Calculated properties

When Pt$_2$AgAu (P2/m) (+2% equibiaxial strain in (001)) is calculated with SOGGA (remark: doubtful), the energy relative to the unstrained cell is 13.49 meV/atom.

When SrAuAs (P6$_3$/mmc) is calculated with r2SCAN+rVV10, the formation energy is -1.06 eV/atom.

We ran MACE-MPA-0 (machine-learned potential) on Sr$_2$AuCu (R3m) (remark: without LO-TO splitting) and found that its highest zone-center phonon is 152 cm-1.

When La$_2$Ir$_2$Ni (Immm) is calculated with r²SCAN, the lowest optical phonon at the zone centre (negative if imaginary) is 64.65 cm⁻¹.

When Cu2Ag2In (Cm) is calculated with HSE, the density of states within about 0.4 eV of the Fermi level is 0.237 states/eV per atom and the highest zone-centre vibration of the computed cell is 170.5 cm⁻¹.

We ran r²SCAN on Ti4RuAlC2 (P-6m2) (remark: doubtful) and found that its resistivity from phonons at 300 K (in the basal plane) is 60.72 μΩ cm, its resistivity from phonons at 300 K (along c) is 81.04 μΩ cm, its electron-phonon coupling constant λ is 0.680 and its electrons' mean free path at 300 K is 2.747 nm.

We ran HSEsol on Ag$_2$TlPO$_4$ (I$\bar{4}$2m) (at the lattice parameters of Na$_2$TlPO$_4$) and found that its calculated smallest direct gap is 3.321 eV.

When Ba$_2$PdLi (R3m) is calculated with r²SCAN, the density is 4.149 g/cm³, the mean distance to the nearest neighbour is 3.039 Å, the lattice constant a is 4.608 Å, the lattice constant c is 25.34 Å and the mean distance from the Pd site to its 3 nearest neighbours is 2.660 Å.